Computed values

At the RPBE ΔSCF on r2SCAN+rVV10 geometries level, a C atom (bonded to 3 H and Al, and to Ru of the surface; C-Al 2.11 Å, C-surface Ru 2.34 Å) of intact adsorbed AlMe3 on bare Ru(0001) (coverage 0.99 per nm²) (remark: its lab check passed, but had no case like this; at best metastable, as a reacted form is lower) shows a BE(C 1s) relative to the Fermi edge with single-line experimental calibration of 284.02 eV. At the RPBE ΔSCF on r2SCAN+rVV10 geometries level, a C atom (bonded to 3 H and Al) of intact adsorbed AlMe2(OiPr) on clean Ir(111) surface (coverage = 0.98/nm2) (remark: its lab check passed, but had no case like this; partly dissociated, with a bond stretched by over 18%) shows a BE(C 1s) relative to the Fermi edge with single-line experimental calibration of 283.20 eV. At the r2SCAN ΔSCF on r2SCAN+rVV10 geometries level, a C atom (in CF2; bonded to 2 F, and to 2 Si of the surface) of reacted CF2 (inserted into a surface Si-Si bond) on Si(100)-(2×1) with the dangling bond of every dimer atom saturated by one Cl (coverage = 0.85/nm2) (remark: other products may be lower) shows a C 1s BE (vs. E_vac of the adsorbate-free surface, one-point calibration to experiment) of 292.90 eV. According to r2SCAN ΔSCF on r2SCAN+rVV10 geometries, a C atom (bonded to 2 H, C and Al; C-C 1.53 Å, C-Al 1.96 Å) of intact adsorbed AlEt3 on pristine am-InGaZnO4 surface (coverage = 0.86/nm2) (remark: its lab check passed, but had no case like this; one small patch, and a learned potential made the glass; at best metastable, as a reacted form is lower) has a C 1s BE (vs. E_vac of the adsorbate-free surface, one-point calibration to experiment) of 289.14 eV. At the PBEsol ΔSCF on r2SCAN+rVV10 geometries level, a C atom (bonded to H and 2 O) of intact adsorbed HCOOH on clean Cu(111) surface (coverage = 1.14/nm2) shows a BE(C 1s) relative to the Fermi edge with single-line experimental calibration of 287.53 eV. At the PBEsol ΔSCF on r2SCAN+rVV10 geometries level, a C atom (in C5H9N2, which has no bond to the surface; bonded to 3 H and N; one of 2 alike) of reacted 1,3-dimethylimidazol-2-ylidene (turned into C5H9N2 (with H from the slab, with no bond to the surface)) on silanol-terminated SiO2 (α-cristobalite, (101) face) with 4.9 single ≡Si–OH sites per nm² (coverage = 0.61/nm2) (remark: its lab check passed, but had no case like this; other products may be lower) shows a C 1s BE (vs. E_vac of the adsorbate-free surface, one-point calibration to experiment) of 292.35 eV. According to PBEsol ΔSCF on r2SCAN+rVV10 geometries, a C atom (in C5H7O2; bonded to H and 2 C) of reacted acetylacetone (enol) (split into C5H7O2 (on Hf) and H (on N)) on monoclinic HfO2(001) after amination, with bridge-bonded NH2 at 3.8 nm⁻² and bridge-bonded OH at 3.8 nm⁻² (coverage = 0.95/nm2) (remark: its lab check passed, but had no case like this; the surface is metastable, as it has a lower form; other products may be lower) has a C 1s BE (vs. E_vac of the adsorbate-free surface, one-point calibration to experiment) of 289.34 eV. At the r2SCAN ΔSCF on r2SCAN+rVV10 geometries level, a C atom (bonded to 3 F and C) of intact adsorbed CF3COOH on bare NiSi(010), in the setting Pnma, whose b is the shortest axis (coverage 0.89 per nm²) (remark: its lab check passed, but had no case like this; the thin slab distorts; the surface is metastable, as it has a lower form; at best metastable, as a reacted form is lower) shows a BE(C 1s) relative to the Fermi edge with single-line experimental calibration of 291.76 eV. According to RPBE ΔSCF on r2SCAN+rVV10 geometries, a C atom (in CH3; bonded to 3 H, and to 2 Ru and Al of the surface) of reacted ZnMe2 (split into CH3Zn (on Ru) and CH3 (on Al and Ru)) on bare RuAl(110) (coverage 1.00 per nm²) (remark: its lab check passed, but had no case like this; other products may be lower) has a BE(C 1s) relative to the Fermi edge with single-line experimental calibration of 284.10 eV. At the r2SCAN ΔSCF on r2SCAN+rVV10 geometries level, a C atom (in C6H6N; bonded to H and 2 C, and to Mo of the surface; C-C 1.43 to 1.45 Å, C-surface Mo 2.39 Å) of the adsorbed product of the step aniline → NHPh* + H* (aniline dissociates at a bond to H) on clean Mo(110) surface (coverage = 0.89/nm2) (remark: its lab check passed, but had no case like this; the product may have lower forms) shows a BE(C 1s) relative to the Fermi edge with single-line experimental calibration of 284.51 eV. At the r2SCAN ΔSCF on r2SCAN+rVV10 geometries level, a C atom (bonded to 2 H, C and S) of intact adsorbed EtSH on hydroxylated anatase TiO2 (001) facet with 4.7 singly coordinated OH groups per nm² (coverage = 0.78/nm2) (remark: its lab check passed, but had no case like this; the real surface's full reconstruction is left out) shows a C 1s BE (vs. E_vac of the adsorbate-free surface, one-point calibration to experiment) of 290.88 eV. According to PBEsol ΔSCF on r2SCAN+rVV10 geometries, a C atom (bonded to 2 H and O, and to Si of the surface) of intact adsorbed HCHO on clean CoSi2(111) with the surface stacking sequence Si/Co/Si (coverage = 0.91/nm2) (remark: its lab check passed, but had no case like this) has a BE(C 1s) relative to the Fermi edge with single-line experimental calibration of 285.10 eV.